DFT results

formula; space group; method; result
Sc2PtGe2; P4/mbm; DFT-r2SCAN; "absorptive part of the interband relative permittivity at 3 eV 19; absorptive part of the interband relative permittivity at 5 eV 11"
Li7Mn5O12; P-1; r²SCAN+U; largest sphere-integrated spin magnetic moment 3.29 μB
C4H12Cl2FeO4; P2_1/c; r²SCAN+rVV10; calculated E_gap 1.24 eV
ScZr2Ru3; P4/mmm; DFT-r2SCAN; electronic density of states at the Fermi level N(EF) 0.30 per eV per atom